Computed values

Compound & System & Method & Remark & Result \\
\hline
amorphous Si$_{3}$N$_{4}$ surface with 4.3 NH$_{2}$ nm⁻² and 4.3 NH nm⁻² & reaction [C5H7O2]* + Mo(CO)6 → [C5H7O2]Mo(CO)5* + CO at a full inhibitor layer of acetylacetone (enol) (bound by Hacac + NH2* → C5H7O2* + NH3; 3.4 per nm²), 1.16 nm² periodic slab, gas held at 10 Pa & transition-state theory on ωB97M-V//r²SCAN+rVV10 & not checked against measurements; its edge-sharing tetrahedra may be unusually reactive; one patch of a glass that a learned potential made; the slab has a lower form; with estimated vibrations & Arrhenius activation energy at 250 °C, relative to the adsorbed state 1.18 eV; log10 k$_{fwd}$ (k$_{fwd}$ in s⁻¹, adsorbed reactant) at 250 °C 1.8; log10 of the reverse rate constant in s⁻¹ at 250 °C 9.1; log10 of the fraction of impinging molecules that react at 250 °C -10.5 \\
(42-61) twin boundary in Mg-type Ru & - & RPBE & the same calculation in r2SCAN missed its lab check & grain boundary energy 1.844 J m-2 \\
amorphous SiO2 with 4.1 OH per nm² & etch step (*O)3Si(OH) + HF(g) → (*O)3SiF + H2O(g) (HF replacing OH), at a site where one Si atom starts bonded to O at 1.59, O at 1.61, O at 1.64, O at 1.65 Å, 1.45 nm² cell & transition-state theory on rev-vdW-DF2//r²SCAN+rVV10 & r2SCAN+rVV10 missed its lab check on barriers; a lower path may exist; one patch of a glass that a learned potential made; one site of one small amorphous model; the surface is metastable, as it has a lower form & log10 of the reaction rate per free site (s⁻¹) from the gas at 1 Torr and 250 °C -4.8; log10 of the reaction rate per free site (s⁻¹) from the gas at 1 Torr and 600 °C -1.9; log10 of the surface reaction rate constant in s⁻¹ at 25 °C, from the adsorbed state -10.8; log10 of the surface reaction rate constant in s⁻¹ at 250 °C, from the adsorbed state -0.7; log10 of the surface reaction rate constant in s⁻¹ at 600 °C, from the adsorbed state 4.7 \\
bare monoclinic HfO2(-111) & ordered monolayer of the thiol C7H8S (R-SH → RS* + H*, R = benzyl, H* on a surface anion) & r²SCAN+rVV10 on rev-vdW-DF2 geometries & not checked against measurements; a small difference, which magnifies errors; at one density or more, protons moved, so the layer isn't quite the equation's product & ΔE per added molecule (2.29 → 4.58 molecules/nm², ΔE < 0 favorable) -1.2 eV \\